formula  system  method  remark  isotropic component of the ⁹¹Zr hyperfine tensor [MHz]
monoclinic ZrO₂  Si-Sr pair (Si_Zr–Sr_Zr), charge -1, spin 1/2, about C1 symmetry, nucleus: Zr with 7 O at 2.03 to 2.24 Å, 2.21 Å from the atom with the most spin  PBEsol on HSE06 geometries  this charge is never the stable one; the isotropic part is numerically unsure by about 3 MHz; the isotropic part lacks core polarization  6.72